DFT results

1. an O vacancy with added H and OH near the interface of SiO2 on Si0.5Ge0.5(001) strained to Si, 0.3 Å into the Si0.5Ge0.5 from interface 1: HISS (remark: one site in one model; shallow levels aren't counted; a lower structure may be missing) stable charge across the gap of Si0.5Ge0.5 0.00 e